Simulation summary

HgMgSe2 (space group R3m); PET-OMat-S (machine-learned potential); mean atomic volume: 28.8 Å³ per atom
ScPd6Te (space group P4/mmm); r²SCAN-L; DOS within ~0.2 eV of EF: 0.602 states/eV per atom
Rb2CaMgSb2 (space group P-4m2, No. 115), ε_[001] = -1%, uniaxial; r2SCAN; E_strain: 0.328 meV atom⁻¹; uniaxial stress σ (positive in tension): -0.268 GPa
Ga4AlN2As3 (space group R3m, No. 160); SevenNet-l3i5 (machine-learned potential); single-crystal elastic constant C44: 28.57 GPa; Voigt-Reuss-Hill Poisson ratio ν_VRH: 0.338; HV (empirical estimate): 4.140 GPa; longitudinal wave speed cL in a polycrystal: 4.684 km s⁻¹; polycrystalline shear wave velocity: 2.319 km s⁻¹; Debye temperature (elastic): 294.6 K
Pb2Zn5S7 (space group R3m, No. 160); PBEsol+D3(BJ); mean atomic volume: 22.1 Å³ per atom
V6CrGe (space group P-3); PBEsol; mean atomic volume: 12.9 Å³ per atom
BeCd3SeTe3 (space group Amm2); TASK; hole conductivity effective mass (directional harmonic mean): 0.318 m0
B2 PtAl (space group Pm-3m); SCAN; DOS within ~0.2 eV of EF: 0.315 states/eV per atom; mean carrier speed at the Fermi energy: 9.805 10⁵ m/s